DFT results

crystal & space group & case & method & result \\
\hline
Ba1 Ge1 O3 & Amm2 & fixed BaSiO$_{3}$ cell & HSE06@PBE & computed direct band gap 3.926 eV \\
Cd5SSe2Te2 & Imm2 & - & r²SCAN & volume per atom 30.6 Å³ per atom \\